Simulation summary

RPBE//rev-vdW-DF2 gives OH(ads) on Ir(111) with an initial acetylacetonate coverage of 3.1 per nm² (1.61 nm² cell, acac: acetylacetonate) (remark: the same calculation in rev-vdW-DF2 missed its lab check on clean surfaces; the layer rearranges into a lower form than its reference; an adsorbed state may be short-lived; the layer has a lower arrangement that the search missed; the search may have missed a lower arrangement of the layer; the clean surface's cell may differ in width) a change in adsorption energy relative to the clean surface (positive = weaker binding) of 0.21 eV. r2SCAN ΔSCF on r2SCAN+rVV10 geometries predicts that a C atom (in C8H25HfN4; bonded to 3 H and N; C-N 1.47 Å; one of 2 alike) of reacted Hf(NMe2)4 (turned into C8H25HfN4 (with H from the slab, on Hf and O)) on hydroxylated m-HfO2(001) at a bridging OH coverage of 7.6 nm⁻² (coverage 0.95 × 10¹⁴ cm⁻²) (remark: not checked against measurements; other products may be lower) has a C 1s CLS referenced to C bonded to 3 H and N in free Hf(NMe2)4, average of 8 like atoms of -0.91 eV, a ΔEIS(C 1s) relative to C bonded to 3 H and N in gaseous Hf(NMe2)4, averaged over 8 such atoms of 0.35 eV and a C 1s core-level shift, final-state (screening) term, referenced to the average over 8 C bound to 3 H and N in gaseous TDMAH of -1.26 eV. DFT-r2SCAN gives Fe incorporated on the Al sublattice (FeAl) in rhombohedral lanthanum aluminate in R-3c (charge-state-specific ground-state geometry) (remark: rough, as the host's stress is far from linear; the spin is unsure; not checked against measurements) a d(ET − EV)/dp, +1/0 level of 41 meV/GPa and a pressure derivative of the (+1/0) level depth below the conduction-band minimum of -47 meV/GPa. ωB97M-V//ωB97X-D3(BJ) predicts that the gas-phase oxidative addition RhCp + PH3 → RhH(PH2)Cp (remark: this method missed its lab check on transition metals' reaction enthalpies) has an enthalpy of reaction at 298 K of -157.3 kJ/mol, a reaction Gibbs energy ΔrG at 100 °C and 1 bar of -101.3 kJ/mol, a reaction Gibbs energy ΔrG at 200 °C and 1 bar of -85.8 kJ/mol, a reaction Gibbs energy ΔrG at 300 °C and 1 bar of -70.3 kJ/mol and a reaction Gibbs energy ΔrG at 400 °C and 1 bar of -55.0 kJ/mol.